DFT results

Calculations on bis(hexafluoroacetylacetonato)copper adsorbed on a full inhibitor layer of (dimethylamino)trimethylsilane (bound by SiMe3(NMe2) + H* → SiC3H9* + C2H7N; 2.8 per nm²), less one molecule per cell, on a-SiO2 with a surface OH coverage of 4.1 per nm² (simulation cell cross-section 1.45 nm²) with transition-state theory on rev-vdW-DF2//r2SCAN+rVV10 (remark: not checked against measurements; one patch of a glass that a learned potential made; the slab has a lower form; with estimated vibrations) yield an activation energy of non-dissociative desorption at 250 °C (Arrhenius) of 0.72 eV, a lg(k_des/s⁻¹), molecular desorption, T = 150 °C of 9.9, a lg(k_des/s⁻¹), molecular desorption, T = 250 °C of 11.5 and a lg(k_des/s⁻¹), molecular desorption, T = 350 °C of 12.6. With transition-state theory on r2SCAN+rVV10, we obtain for Mo(CO)6 adsorbed on a full inhibitor layer of butanethiol (bound by BuSH → C4H9S* + ½ H2; 5.6 per nm²) on TiN (100), bare (in-plane cell area 1.78 nm², pressure of the gas 10 Pa) (remark: not checked against measurements; its electronic state is in doubt; the reference layer relaxed to a lower form; with estimated vibrations) a base-10 logarithm of the equilibrium fractional coverage of the intact adsorbate at 250 °C, without reactions of -10.3. With transition-state theory on r2SCAN+rVV10, we obtain for the reaction [C4H9S]* + HfCpCl3 → Cl* + [C4H9S]Hf(C5H5)Cl2 (HfCpCl3 = trichloro(cyclopentadienyl)hafnium) at a full inhibitor layer of butanethiol (bound by BuSH + OH* → C4H9S* + H2O; 3.3 per nm²) on a-HfO2 with a surface OH coverage of 6.7 per nm² (in-plane cell area 1.19 nm², pressure of the gas 10 Pa) (remark: not checked against measurements; in the adsorbed product the ligand only bridges to the surface; one patch of a glass that a learned potential made; with estimated vibrations) an Ea for desorption of the gaseous product (Arrhenius, 250 °C) of 0.74 eV, a base-10 logarithm of the Arrhenius A factor for release of the gaseous product from the surface, in s⁻¹, at 250 °C of 19.9 and a decadic logarithm of the rate constant for release of the gaseous product from the surface in s⁻¹ at 250 °C of 12.8. Calculations on the reaction [C6H5N]H* + Mo(MeCp)(CO)2(NO) → [C6H5N]Mo(CO)2(NO)* + MeCpH (Mo(MeCp)(CO)2(NO) = dicarbonyl(methylcyclopentadienyl)(nitrosyl)molybdenum) at a full inhibitor layer of aniline (bound by aniline → C6H6N* + ½ H2; 2.6 per nm²) on clean (110) surface of molybdenum (in-plane cell area 1.54 nm², pressure of the gas 10 Pa) with transition-state theory on r2SCAN+rVV10 (remark: not checked against measurements; an upper limit; from a constrained structure, not a true saddle; the true top may be higher; with estimated vibrations) yield a log10(A / s⁻¹) for the reaction from the adsorbed state at 250 °C of 9.6 and a lg(k/s⁻¹) for the reaction starting from the adsorbed state, 250 °C of -16.8. With transition-state theory on rev-vdW-DF2//r2SCAN+rVV10, we obtain for the reaction Ge-H* + SiH3Cl → Ge-SiH3* + HCl on Si0.5Ge0.5(100)-(2×1), with one H on each dimer atom (1.22 nm² cell, gas at 10 Pa) (remark: this method missed its lab check on sticking probabilities; one random arrangement of the alloy; with estimated vibrations) a lg(k/s⁻¹) for the reaction starting from the adsorbed state, 250 °C of -1.7. With optB88-vdW//r2SCAN+rVV10, we obtain for the reaction MoOCl3* + H2 → MoHCl3(OH)* on amorphous WO3 with 4.1 OH per nm² (a model of tungsten's native oxide), carrying the product of O-H* + MoOCl4 → O-MoOCl3* + HCl (1.46 nm² cell) (remark: not checked against measurements; one patch of a glass that a learned potential made; the precursor's own reaction is doubtful) a transition-state energy relative to the separated reactants of 2.07 eV and a reaction energy to the adsorbed products, relative to the separated reactants of 0.72 eV. With r2SCAN+rVV10, we obtain for the reaction HfCp(NMe2)3 → C11H22HfN3* + H* (by C-H scission; HfCp(NMe2)3 = (cyclopentadienyl)tris(dimethylamido)hafnium) on clean NiSi(010) (Pnma setting, b the shortest axis) (simulation cell cross-section 1.13 nm²) (remark: crowded by its periodic images; the slab has a lower form) a dTS(C–H) of the bond cleaved in the reaction of 1.68 angstrom, a minimum possible magnitude of the transition state's imaginary frequency of 826 cm⁻¹ and a zero-point energy of the transition state less that of the separated reactants of 0.03 eV. With transition-state theory on rev-vdW-DF2//r2SCAN+rVV10, we obtain for the reaction RuO4 → RuO3* + O* at a full inhibitor layer of isopropanol (bound by iPrOH → C3H7O* + ½ H2; 3.4 per nm²), less one molecule per cell, on clean (111) surface of copper (in-plane cell area 1.48 nm², pressure of the gas 10 Pa) (remark: not checked against measurements; its electronic state is in doubt; with estimated vibrations) an Arrhenius Ea of the reaction from the adsorbed state at 250 °C of 0.68 eV, a lg(k/s⁻¹) for the reaction starting from the adsorbed state, 250 °C of 6.7, a log10 of the reverse rate constant in s⁻¹ at 250 °C of 9.4 and a log10 of the forward turnover frequency in s⁻¹ at 250 °C, neglecting the reverse reaction of 4.3. Calculations on MoOCl4 adsorbed on Si(100)-(2×1), with one NH2 and one H on each dimer, and every NH2 on the same side of the row (1.18 nm² cell, gas at 10 Pa) with transition-state theory on optB88-vdW//r2SCAN+rVV10 (remark: not checked against measurements; an electron probably moves on adsorption) yield a base-10 logarithm of the equilibrium fractional coverage of the intact adsorbate at 250 °C, without reactions of -0.1. With HSE06-D3(BJ)//r2SCAN+rVV10, we obtain for the reaction MoOCl3* + H2 → MoHCl3(OH)* on amorphous TiO2 with 4.1 OH per nm², carrying the product of O-H* + MoOCl4 → O-MoOCl3* + HCl (1.46 nm² cell) (remark: not checked against measurements; one patch of a glass that a learned potential made) a transition-state energy relative to the adsorbed state of 1.84 eV, a transition-state energy relative to the separated reactants of 1.76 eV and a reaction energy to the adsorbed products, relative to the separated reactants of 0.48 eV. Calculations on tris(acetylacetonato)rhodium adsorbed on a full inhibitor layer of (dimethylamino)trimethylsilane (bound by SiMe3(NMe2) → SiC5H14N* + ½ H2; 1.9 per nm²), less one molecule per cell, on bare Ru(0001) (1.57 nm² cell) with transition-state theory on r2SCAN+rVV10 (remark: not checked against measurements; with estimated vibrations) yield an activation energy of non-dissociative desorption at 250 °C (Arrhenius) of 2.30 eV, a log10 of the frequency factor for molecular desorption in s⁻¹ at 250 °C of 22.8, a lg(k_des/s⁻¹), molecular desorption, T = 150 °C of -4.6, a lg(k_des/s⁻¹), molecular desorption, T = 250 °C of 0.6 and a lg(k_des/s⁻¹), molecular desorption, T = 350 °C of 4.2. With transition-state theory on optB88-vdW//r2SCAN+rVV10, we obtain for the reaction WOCl4 → WOCl3* + Cl* at a full inhibitor layer of aniline (bound by aniline + OH* → C6H6N* + H2O; 4.5 per nm²) on amorphous Al2O3 with 7.2 OH per nm² (1.11 nm² cell, gas at 10 Pa) (remark: not checked against measurements; from a constrained structure, not a true saddle; one patch of a glass that a learned potential made; the final products' energy is unknown; the slab has a lower form; with estimated vibrations) a log10 of the site-normalised net rate (s⁻¹) at 250 °C, parallel reactions not considered of -39.2, a log10 of the site-normalised net rate (s⁻¹) at 400 °C, parallel reactions not considered of -30.9 and a log10 of the site-normalised net rate (s⁻¹) at 550 °C, parallel reactions not considered of -25.5. Calculations on HfCl4 adsorbed on a full inhibitor layer of trimethoxy(propyl)silane (bound by Si(nPr)(OMe)3 → SiC6H15O3* + ½ H2; 1.4 per nm²) on clean (0001) surface of cobalt (in-plane cell area 1.47 nm², pressure of the gas 10 Pa) with transition-state theory on rev-vdW-DF2//r2SCAN+rVV10 (remark: not checked against measurements; the inhibitors move aside, over an unknown barrier; with estimated vibrations) yield a base-10 logarithm of the equilibrium fractional coverage of the intact adsorbate at 250 °C, without reactions of 0.0. Calculations on bis(cyclopentadienyl)ruthenium adsorbed on Cl/NH-terminated β-Si3N4(0001) (6.0 Cl nm⁻², 6.0 NH nm⁻²) (simulation cell cross-section 1.50 nm²) with rev-vdW-DF2//r2SCAN+rVV10 (remark: not checked against measurements) yield a molecular adsorption energy (negative if bound) of -0.39 eV. Calculations on RuO4 adsorbed on GaN(0001) with 75% of the surface Ga atoms bearing OH and 25% bearing H2O (simulation cell cross-section 1.05 nm²) with transition-state theory on HSE06-D3(BJ)//r2SCAN+rVV10 (remark: not checked against measurements; the polar slab has an unscreened field; the slab has a lower form) yield an activation energy of non-dissociative desorption at 250 °C (Arrhenius) of 0.34 eV, a lg(k_des/s⁻¹), molecular desorption, T = 150 °C of 11.4, a lg(k_des/s⁻¹), molecular desorption, T = 250 °C of 12.2, a lg(k_des/s⁻¹), molecular desorption, T = 350 °C of 12.7 and a lg(k_des/s⁻¹), molecular desorption, T = 450 °C of 13.0. Calculations on the reaction MoCl5 → MoCl4* + Cl* at a full inhibitor layer of benzoic acid (bound by PhCOOH → C7H5O2* + ½ H2; 2.0 per nm²), less one molecule per cell, on clean (110) surface of tungsten (simulation cell cross-section 1.48 nm²) with optB88-vdW//r2SCAN+rVV10 (remark: not checked against measurements; from a constrained structure, not a true saddle) yield a transition-state energy relative to the separated reactants of -6.36 eV and a ΔE‡ shift of the TS level by the inhibitor (inhibited − uninhibited, best site on each) of -0.36 eV.